Computed values

Within MS1, SrAgSbSe₃ (space group P2₁/m, monoclinic) is found to have an average volume per atom of 27.0 Å3/atom.